Simulation summary

DFT-LDA run on Cs2LaLuS4 in P-3m1, Sr substituting for La, 1 in 4 (remark: doubtful) finished: total spin magnetic moment of the cell = 0.179 μB, maximum site-projected spin moment = 0.010 μB
TASK run on hexagonal WO3 in P6/mmm, Pt substituting for W, 11.1% Pt finished: total spin magnetic moment of the cell = 1.994 μB, maximum site-projected spin moment = 0.560 μB
r²SCAN+rVV10 run on tetragonal silver thiogallate, Cu-for-Ga substitution (Cu_Ga), substitution level 1/8 finished: total spin magnetic moment of the cell = 1.925 μB, maximum site-projected spin moment = 0.397 μB
HSE run on tetragonal ZnPd2Ti in I4/mmm, vanadium-for-Ti substitution, substitution level 1/8 finished: total spin magnetic moment of the cell = 2.038 μB, maximum site-projected spin moment = 2.340 μB